DFT results

Formula, Space group, Method, K0 [GPa]
hexagonal Mg5Au, #189, PET-OMat-S (machine-learned potential), 47